Calculations on the amorphous ZrO$_{2}$/CrTi interface with DFT (r2SCAN) (remark: a learned potential made the glass) yield a work function Φ of the detached electrode of 3.65 eV and an unrelaxed work of adhesion of 4.07 J/m².
With DFT (r2SCAN), we obtain for the amorphous HfO$_{2}$/HfY interface (remark: a learned potential made the glass) a work function Φ of the detached electrode of 3.00 eV and an unrelaxed work of adhesion of 3.65 J/m².
With DFT (r2SCAN), we obtain for the amorphous HfO$_{2}$/Os$_{3}$Ta interface (remark: a learned potential made the glass) a work function Φ of the detached electrode of 4.49 eV and an unrelaxed work of adhesion of 2.68 J/m².
With DFT (r2SCAN), we obtain for the amorphous Al$_{2}$O$_{3}$/AuBa interface (remark: a learned potential made the glass) a work function Φ of the detached electrode of 2.32 eV and an unrelaxed work of adhesion of 1.75 J/m².
With DFT (r2SCAN), we obtain for the amorphous Al$_{2}$O$_{3}$/AlRh interface (remark: a learned potential made the glass) a work function Φ of the detached electrode of 4.29 eV and an unrelaxed work of adhesion of 1.71 J/m².
With DFT (r2SCAN), we obtain for the amorphous Al$_{2}$O$_{3}$/CaTa interface (remark: a learned potential made the glass) a work function Φ of the detached electrode of 2.80 eV and an unrelaxed work of adhesion of 2.73 J/m².
With DFT (r2SCAN), we obtain for the amorphous Al$_{2}$O$_{3}$/Cu interface (remark: a learned potential made the glass) a work function Φ of the detached electrode of 4.30 eV and an unrelaxed work of adhesion of 1.10 J/m².
Calculations on the amorphous HfO$_{2}$/Al$_{3}$Ca interface with DFT (r2SCAN) (remark: a learned potential made the glass) yield a work function Φ of the detached electrode of 2.79 eV and an unrelaxed work of adhesion of 2.04 J/m².
Calculations on the amorphous Al$_{2}$O$_{3}$/RuTa interface with DFT (r2SCAN) (remark: a learned potential made the glass) yield a work function Φ of the detached electrode of 4.05 eV and an unrelaxed work of adhesion of 2.57 J/m².
With DFT (r2SCAN), we obtain for Pt3Si on amorphous ZrO2 (remark: a learned potential made the glass) a work function Φ of the detached electrode of 5.17 eV and an unrelaxed work of adhesion of 1.46 J/m².
Calculations on AlZn on amorphous Al2O3 with DFT (r2SCAN) (remark: a learned potential made the glass) yield a work function Φ of the detached electrode of 4.13 eV and an unrelaxed work of adhesion of 1.29 J/m².
Calculations on PbPt on amorphous ZrO2 with DFT (r2SCAN) (remark: a learned potential made the glass) yield a work function Φ of the detached electrode of 3.83 eV and an unrelaxed work of adhesion of 0.325 J/m².
Calculations on the amorphous HfSiO$_{4}$/SrTi interface with DFT (r2SCAN) (remark: a learned potential made the glass) yield a work function Φ of the detached electrode of 2.53 eV and an unrelaxed work of adhesion of 2.54 J/m².
Calculations on CaMg on amorphous Al2O3 with DFT (r2SCAN) (remark: a learned potential made the glass) yield a work function Φ of the detached electrode of 2.80 eV.
Calculations on PtTa on amorphous HfSiO4 with DFT (r2SCAN) (remark: a learned potential made the glass) yield a work function Φ of the detached electrode of 4.25 eV and an unrelaxed work of adhesion of 1.56 J/m².
Calculations on the amorphous Al$_{2}$O$_{3}$/La$_{3}$Au interface with DFT (r2SCAN) (remark: a learned potential made the glass) yield a work function Φ of the detached electrode of 2.66 eV.
Calculations on the amorphous Al$_{2}$O$_{3}$/HfSi interface with DFT (r2SCAN) (remark: a learned potential made the glass) yield a work function Φ of the detached electrode of 3.63 eV and an unrelaxed work of adhesion of 1.90 J/m².